DFT results

[DFT (PBEsol)] Ru segregated at the Σ9 (221)[11̄0] symmetric tilt grain boundary in bcc Mo, one impurity atom per 0.89 nm² (remark: only its sign in r2SCAN was checked against measurements): change in ideal work of separation per segregant atom, Rice-Wang thermodynamic model, segregant at its most favourable site on either fracture surface (negative if embrittling) = 0.54 eV
[r2SCAN meta-GGA] B solute atom at the [001] symmetric tilt Σ5 (310) grain boundary in face-centred cubic Cu, one impurity atom per 0.81 nm² (remark: only its sign was checked against measurements): change in ideal work of separation per segregant atom, Rice-Wang thermodynamic model, segregant at its most favourable site on either fracture surface (negative if embrittling) = 0.55 eV, change in work of separation per unit area (solute at its most stable site on either fracture surface) = 0.11 J m-2